Relaxed structures from a DFT study of Sn on In's site at the In core of the 90° Shockley partial in InP (F-43m)

They can include metastable forms and reference structures, such as a clean host or a free molecule. Learned potentials proposed many of the starting structures, and made any amorphous part.

The defect in the dipole's cell (In287P288Sn, net moment 1 μB), relaxed in r2SCAN:
576
Lattice="20.4103 -20.5032 0.021 22.9027 20.5032 -0.0398 0 0 16.707" pbc="T T T"
In 18.697 -13.239 0.01
P 11.416 -10.669 0.023
P 21.137 -7.264 0.002
P 28.302 -7.269 -0.002
In 8.949 -6.373 0.015
In 23.548 -6.401 -0.001
In 30.702 -6.433 0.017
P 30.776 -3.873 0.002
P 37.689 -3.926 -0.004
P 8.845 -3.814 0.014
P 23.694 -3.841 -0.006
In 3.962 -2.98 0.01
In 18.936 -2.994 -0.004
P 19.372 -0.457 -0.008
In 1.115 0.429 0.011
In 8.194 0.41 0.034
P 36.877 2.934 -0.004
P 22.079 2.991 -0.012
In 39.288 3.849 -0.023
In 17.408 3.892 -0.003
In 24.501 3.866 -0.015
P 17.433 6.431 0.002
P 24.603 6.421 -0.008
P 31.884 6.359 0.035
In 34.307 7.247 -0.005
In 19.831 7.278 -0.006
In 27.026 7.265 -0.002
P 12.65 9.791 -0.017
P 19.838 9.828 0.001
P 27.054 9.827 -0.007
In 15.044 10.631 0.026
In 22.236 10.691 -0.011
In 29.474 10.684 0.006
P 22.182 13.248 -0.015
P 29.439 13.248 -0.014
In 17.389 14.033 -0.007
In 24.586 14.103 -0.02
P 24.456 16.659 -0.035
In 19.634 17.496 -0.029
P 3.541 -0.442 0.074
In 31.876 3.775 0.102
P 15.005 13.174 0.078
Sn 14.504 0.598 0.191
In 33.176 -3.071 0.262
P 33.927 -0.617 0.877
In 11.905 0.602 1.553
P 36.003 -0.618 1.769
P 12.743 -3.727 1.927
In 12.668 -6.313 2.03
P 30.041 -0.496 1.998
In 25.389 0.444 1.992
P 11.431 3.066 2.004
In 6.753 3.9 2.034
In 9.061 7.285 2.029
P 17.623 -17.508 2.096
In 20.031 -16.649 2.099
P 19.911 -14.093 2.096
P 27.082 -14.059 2.067
In 15.028 -13.27 2.101
In 22.317 -13.241 2.093
P 15.036 -10.687 2.095
P 22.285 -10.684 2.089
P 29.45 -10.679 2.075
In 31.86 -9.896 2.085
In 10.214 -9.768 2.116
In 17.462 -9.826 2.097
In 24.684 -9.822 2.088
P 31.847 -7.362 2.087
P 17.517 -7.255 2.1
P 24.721 -7.267 2.085
P 10.228 -7.178 2.103
In 19.946 -6.409 2.092
In 27.121 -6.422 2.082
P 27.226 -3.865 2.073
P 5.222 -3.816 2.109
P 20.1 -3.846 2.097
In 36.516 -3.125 2.101
In 22.527 -2.97 2.079
In 29.624 -3.035 2.086
In 7.641 -2.917 2.141
In 15.261 -2.939 2.05
P 15.891 -0.415 2.082
P 22.943 -0.429 2.061
In 4.788 0.432 2.135
In 18.294 0.447 2.091
In 40.849 0.445 2.051
P 4.394 2.978 2.074
P 18.519 2.994 2.092
P 25.713 2.991 2.062
In 35.545 3.712 2.085
In 28.173 3.821 2.069
In 13.8 3.949 2.069
In 20.919 3.863 2.083
P 35.508 6.316 2.07
P 21.008 6.416 2.084
P 28.246 6.391 2.08
P 13.846 6.473 2.075
In 30.68 7.238 2.128
In 16.252 7.268 2.094
In 23.412 7.284 2.082
P 16.246 9.808 2.11
P 23.438 9.841 2.081
P 30.705 9.822 2.095
In 18.637 10.667 2.09
In 25.849 10.699 2.08
P 18.584 13.216 2.09
P 25.812 13.26 2.072
In 20.97 14.088 2.075
In 28.227 14.126 2.078
P 20.837 16.642 2.059
In 23.223 17.511 2.052
P 22.847 20.058 2.052
In 34.228 -6.532 2.212
P 33.036 2.877 2.239
P 7.248 -0.376 2.25
P 34.167 -3.999 2.382
In 32.361 0.396 2.636
P 12.346 -0.44 3.865
In 28.834 0.423 4.038
In 37.105 0.42 3.994
In 11.629 -2.915 4.088
P 26.443 -0.44 4.131
P 39.587 -0.439 4.078
P 14.937 2.985 4.132
P 7.879 3.103 4.143
In 39.286 3.837 4.138
In 10.263 3.944 4.13
P 10.26 6.48 4.115
P 24.438 16.649 4.145
In 19.641 17.527 4.138
P 21.228 -17.518 4.186
In 23.626 -16.659 4.186
P 16.277 -14.104 4.183
P 23.506 -14.105 4.181
In 18.695 -13.246 4.182
In 25.899 -13.249 4.174
P 11.421 -10.679 4.196
P 18.676 -10.684 4.18
P 25.854 -10.699 4.174
In 28.251 -9.87 4.168
In 13.833 -9.771 4.174
In 21.09 -9.832 4.177
P 21.14 -7.272 4.176
P 28.25 -7.331 4.172
P 13.859 -7.182 4.152
In 30.663 -6.588 4.181
In 16.307 -6.359 4.177
In 23.546 -6.404 4.171
In 9.026 -6.244 4.196
P 30.642 -4.068 4.158
P 37.704 -3.901 4.202
P 16.425 -3.784 4.182
P 23.686 -3.848 4.167
P 9.059 -3.634 4.2
In 3.936 -2.989 4.187
In 18.901 -2.968 4.176
In 26.094 -2.986 4.16
P 3.544 -0.446 4.177
P 19.34 -0.432 4.224
In 1.136 0.433 4.157
In 14.726 0.427 4.203
In 21.781 0.438 4.17
P 29.361 2.945 4.18
P 22.091 2.988 4.166
P 36.853 2.968 4.157
In 17.329 3.846 4.174
In 24.514 3.857 4.153
P 17.414 6.398 4.181
P 24.618 6.42 4.163
P 31.88 6.351 4.238
In 34.31 7.233 4.164
In 12.657 7.288 4.169
In 19.812 7.258 4.173
In 27.04 7.28 4.164
P 12.645 9.823 4.169
P 19.83 9.81 4.175
P 27.081 9.85 4.163
In 15.053 10.619 4.207
In 22.226 10.681 4.17
In 29.503 10.731 4.174
P 22.174 13.237 4.163
P 29.507 13.314 4.16
In 17.392 14.05 4.185
In 24.576 14.095 4.158
In 31.86 3.767 4.322
P 15.026 13.153 4.255
In 8.353 0.586 4.385
In 32.933 -3.115 4.461
P 32.25 -0.636 5.106
In 10.839 0.59 5.648
P 30.171 -0.636 5.951
P 36.13 -0.494 6.142
In 29.585 -3.127 6.233
In 40.832 0.432 6.162
In 25.352 0.459 6.244
P 11.442 3.032 6.178
In 13.825 3.868 6.238
In 28.138 3.853 6.242
P 13.84 6.418 6.24
In 9.067 7.277 6.22
P 25.803 13.243 6.244
In 20.972 14.097 6.249
In 28.216 14.104 6.242
P 20.837 16.654 6.23
In 23.223 17.524 6.232
P 22.864 20.074 6.206
P 17.603 -17.517 6.27
In 20.017 -16.66 6.273
P 19.902 -14.101 6.274
P 27.084 -14.066 6.274
In 22.309 -13.25 6.271
In 15.07 -13.225 6.272
P 15.052 -10.655 6.258
P 22.277 -10.691 6.269
P 29.452 -10.682 6.257
In 31.857 -9.877 6.284
In 10.217 -9.771 6.282
In 17.476 -9.809 6.263
In 24.676 -9.83 6.26
P 24.706 -7.277 6.263
P 31.847 -7.34 6.292
P 10.23 -7.181 6.28
P 17.524 -7.245 6.253
In 27.11 -6.451 6.263
In 19.952 -6.404 6.26
In 12.668 -6.305 6.265
P 27.189 -3.899 6.26
P 5.201 -3.845 6.265
P 20.101 -3.847 6.255
P 12.738 -3.716 6.27
In 22.527 -2.976 6.256
In 36.503 -3.038 6.272
In 7.608 -2.923 6.269
In 15.242 -2.915 6.301
P 6.994 -0.434 6.317
P 22.939 -0.437 6.256
In 4.623 0.426 6.301
In 18.124 0.437 6.31
P 4.383 2.984 6.26
P 18.493 2.979 6.26
P 25.693 3.003 6.252
In 20.901 3.846 6.25
In 35.636 3.839 6.28
In 6.754 3.889 6.26
P 21.005 6.404 6.258
P 28.235 6.415 6.26
P 35.556 6.404 6.256
In 16.235 7.254 6.272
In 23.41 7.27 6.25
In 30.668 7.264 6.303
P 16.244 9.798 6.293
P 23.436 9.829 6.254
P 30.701 9.84 6.269
In 18.637 10.655 6.264
In 25.847 10.683 6.252
P 18.593 13.203 6.263
In 34.237 -6.523 6.358
P 15.662 -0.377 6.414
P 33.218 2.937 6.418
P 34.187 -3.984 6.464
In 33.828 0.449 6.813
P 10.577 -0.439 8.021
In 29.119 0.43 8.179
In 37.354 0.396 8.187
In 25.894 -13.202 8.347
P 25.874 -10.654 8.349
In 28.278 -9.822 8.344
P 13.892 -7.229 8.329
P 37.69 -3.925 8.349
P 16.479 -3.838 8.347
P 23.689 -3.838 8.348
In 26.098 -2.96 8.34
In 11.264 -2.909 8.261
P 19.361 -0.452 8.345
P 39.749 -0.451 8.291
P 26.625 -0.433 8.261
In 21.767 0.443 8.33
P 36.878 2.935 8.35
P 7.935 2.981 8.323
P 22.077 2.99 8.343
P 29.393 2.973 8.308
P 15.012 3.105 8.339
In 39.289 3.85 8.33
In 10.292 3.894 8.276
In 24.498 3.866 8.339
P 10.258 6.439 8.299
P 24.603 6.421 8.346
In 34.307 7.248 8.348
In 12.657 7.254 8.327
In 19.839 7.289 8.348
P 12.651 9.791 8.337
P 27.054 9.827 8.347
In 22.24 10.697 8.343
P 29.439 13.248 8.339
P 22.184 13.252 8.338
In 17.39 14.034 8.346
In 24.588 14.106 8.333
P 24.457 16.661 8.319
In 19.635 17.497 8.324
P 21.22 -17.519 8.363
In 23.614 -16.657 8.365
P 16.279 -14.091 8.365
P 23.512 -14.098 8.359
In 18.697 -13.235 8.363
P 11.416 -10.668 8.377
P 18.671 -10.67 8.359
In 13.84 -9.802 8.354
In 21.087 -9.822 8.356
P 21.133 -7.261 8.356
P 28.303 -7.27 8.352
In 8.949 -6.371 8.37
In 16.331 -6.395 8.351
In 23.545 -6.399 8.352
In 30.704 -6.435 8.371
P 30.777 -3.875 8.356
P 8.85 -3.814 8.369
In 3.964 -2.979 8.363
In 18.927 -2.986 8.351
P 3.542 -0.44 8.426
In 1.117 0.429 8.365
In 8.188 0.408 8.388
In 17.386 3.909 8.35
P 17.447 6.448 8.356
P 31.883 6.359 8.388
In 27.026 7.265 8.351
P 19.844 9.837 8.354
In 15.044 10.632 8.381
In 29.474 10.684 8.36
P 15.006 13.176 8.432
In 31.875 3.775 8.456
In 33.177 -3.072 8.616
In 14.549 0.596 8.555
P 33.927 -0.618 9.23
In 12.055 0.594 9.808
P 36.002 -0.618 10.12
P 12.749 -3.72 10.281
P 30.039 -0.497 10.349
In 25.383 0.444 10.346
P 17.624 -17.507 10.45
P 19.912 -14.092 10.448
P 27.085 -14.061 10.42
In 22.317 -13.241 10.445
P 15.035 -10.685 10.448
P 22.285 -10.683 10.441
P 29.451 -10.682 10.428
In 31.862 -9.899 10.441
In 24.684 -9.821 10.44
P 31.848 -7.364 10.442
P 24.72 -7.267 10.437
In 19.941 -6.404 10.447
In 27.121 -6.422 10.435
In 12.668 -6.301 10.383
P 27.225 -3.865 10.425
In 22.521 -2.968 10.433
In 29.623 -3.035 10.438
In 15.271 -2.929 10.413
P 22.937 -0.427 10.414
In 40.851 0.445 10.405
P 4.393 2.978 10.427
P 11.429 3.035 10.364
P 18.514 2.984 10.435
P 25.712 2.991 10.415
In 35.545 3.713 10.438
In 28.171 3.821 10.422
In 6.754 3.897 10.384
In 13.787 3.945 10.397
In 20.909 3.859 10.435
P 35.508 6.316 10.424
P 21.01 6.414 10.437
P 28.245 6.391 10.433
P 13.845 6.475 10.434
In 9.066 7.282 10.38
In 16.249 7.27 10.443
In 23.412 7.283 10.436
P 23.439 9.841 10.434
P 30.705 9.822 10.448
In 18.638 10.669 10.443
In 25.85 10.699 10.434
P 18.585 13.218 10.444
P 25.812 13.26 10.426
In 20.971 14.089 10.428
In 28.227 14.126 10.431
P 20.838 16.643 10.412
In 23.223 17.512 10.405
P 22.849 20.059 10.406
In 20.032 -16.648 10.453
In 15.028 -13.268 10.454
In 10.214 -9.766 10.47
In 17.46 -9.82 10.451
P 10.23 -7.177 10.457
P 17.512 -7.249 10.456
P 5.223 -3.816 10.463
P 20.093 -3.842 10.452
In 36.516 -3.126 10.455
In 7.643 -2.918 10.495
P 15.908 -0.442 10.483
In 4.788 0.432 10.489
In 18.279 0.43 10.458
In 30.68 7.238 10.481
P 16.247 9.811 10.464
In 34.228 -6.532 10.566
P 7.244 -0.378 10.606
P 33.035 2.877 10.591
P 34.167 -3.999 10.736
In 32.359 0.397 10.987
P 12.318 -0.423 12.204
In 37.103 0.42 12.348
In 11.634 -2.891 12.437
P 39.586 -0.439 12.43
In 28.833 0.423 12.389
P 21.229 -17.518 12.539
In 23.626 -16.66 12.54
P 16.277 -14.104 12.536
P 23.507 -14.106 12.534
In 25.9 -13.25 12.525
In 18.695 -13.246 12.535
P 11.42 -10.68 12.549
P 18.676 -10.684 12.532
P 25.854 -10.699 12.526
In 28.251 -9.871 12.519
In 13.833 -9.771 12.527
In 21.09 -9.832 12.53
P 21.139 -7.272 12.527
P 28.25 -7.331 12.524
P 13.859 -7.182 12.505
In 30.663 -6.589 12.534
In 16.306 -6.36 12.542
In 23.545 -6.404 12.523
In 9.027 -6.242 12.547
P 30.642 -4.068 12.511
P 23.685 -3.848 12.518
In 3.936 -2.989 12.539
In 18.896 -2.967 12.535
In 26.093 -2.986 12.512
P 3.547 -0.445 12.535
P 26.442 -0.44 12.482
In 1.138 0.433 12.513
In 14.701 0.413 12.545
In 21.79 0.439 12.533
P 29.361 2.945 12.533
P 14.931 2.976 12.472
P 22.092 2.988 12.517
P 36.852 2.968 12.509
P 7.877 3.105 12.497
In 17.32 3.841 12.508
In 39.286 3.837 12.491
In 10.264 3.943 12.457
In 24.514 3.858 12.507
P 17.413 6.394 12.529
P 24.619 6.42 12.517
P 10.259 6.481 12.472
In 34.31 7.232 12.518
In 12.657 7.285 12.522
In 19.81 7.256 12.522
In 27.04 7.28 12.517
P 12.645 9.821 12.528
P 19.829 9.809 12.527
P 27.081 9.85 12.517
In 22.225 10.681 12.522
In 29.503 10.731 12.527
P 22.174 13.237 12.517
P 29.508 13.314 12.513
In 17.392 14.05 12.538
In 24.576 14.095 12.511
P 24.438 16.649 12.498
In 19.64 17.527 12.492
P 37.704 -3.901 12.555
P 16.422 -3.788 12.553
P 9.063 -3.633 12.553
P 19.352 -0.434 12.59
P 31.88 6.351 12.591
In 15.052 10.618 12.56
P 15.026 13.153 12.61
In 8.346 0.588 12.737
In 31.859 3.767 12.675
In 32.932 -3.116 12.814
P 32.249 -0.636 13.457
In 10.838 0.598 13.985
P 30.171 -0.636 14.301
P 36.129 -0.494 14.496
In 40.83 0.431 14.515
P 11.43 3.037 14.527
P 17.603 -17.517 14.623
In 20.017 -16.661 14.626
P 19.902 -14.102 14.626
P 27.082 -14.066 14.628
In 22.309 -13.251 14.623
In 15.069 -13.227 14.625
P 15.052 -10.656 14.611
P 22.277 -10.692 14.621
P 29.451 -10.679 14.611
In 31.855 -9.875 14.638
In 10.216 -9.772 14.636
In 17.477 -9.815 14.619
In 24.675 -9.83 14.612
P 17.528 -7.252 14.611
P 24.706 -7.277 14.615
P 31.846 -7.339 14.647
P 10.228 -7.182 14.632
In 27.11 -6.451 14.615
In 19.954 -6.408 14.615
In 12.666 -6.312 14.617
P 20.105 -3.85 14.607
P 27.189 -3.899 14.612
P 5.199 -3.847 14.618
P 12.729 -3.721 14.622
In 29.584 -3.127 14.586
In 22.532 -2.979 14.61
In 36.503 -3.038 14.625
In 7.607 -2.929 14.615
P 22.951 -0.44 14.613
In 25.361 0.459 14.599
P 4.383 2.982 14.615
P 18.494 2.987 14.602
P 25.695 3.003 14.605
In 20.908 3.849 14.601
In 35.635 3.838 14.634
In 6.753 3.89 14.611
In 13.813 3.858 14.56
In 28.139 3.853 14.595
P 13.842 6.406 14.598
P 21.002 6.406 14.61
P 28.236 6.415 14.613
P 35.556 6.403 14.609
In 16.236 7.249 14.618
In 9.063 7.281 14.569
In 23.41 7.27 14.604
P 16.243 9.793 14.646
P 23.434 9.828 14.608
P 30.701 9.84 14.623
In 18.636 10.652 14.616
In 25.847 10.683 14.605
P 18.592 13.201 14.617
P 25.802 13.242 14.597
In 20.971 14.095 14.603
In 28.215 14.103 14.594
P 20.836 16.652 14.584
In 23.223 17.523 14.585
P 22.863 20.073 14.559
In 34.237 -6.522 14.711
In 15.227 -2.932 14.668
P 7 -0.437 14.677
In 4.627 0.425 14.66
In 18.151 0.45 14.669
In 30.669 7.264 14.657
P 34.186 -3.984 14.818
P 15.662 -0.368 14.792
P 33.217 2.936 14.771
In 33.825 0.448 15.166
P 10.602 -0.438 16.377
In 29.126 0.43 16.534
In 37.353 0.395 16.542
In 11.26 -2.925 16.616
P 39.748 -0.452 16.645
P 26.633 -0.434 16.616
In 10.282 3.909 16.612
P 21.22 -17.52 16.717
In 23.614 -16.657 16.719
P 16.279 -14.092 16.718
P 23.51 -14.098 16.712
In 25.891 -13.201 16.7
P 18.673 -10.675 16.713
P 25.872 -10.654 16.702
In 13.842 -9.806 16.707
In 21.089 -9.826 16.71
In 28.276 -9.82 16.697
P 13.893 -7.232 16.681
In 16.333 -6.402 16.706
P 16.484 -3.841 16.703
In 26.102 -2.961 16.694
In 21.781 0.443 16.683
P 7.934 2.983 16.678
P 29.395 2.974 16.661
P 15.006 3.085 16.694
P 10.254 6.448 16.653
In 12.654 7.254 16.677
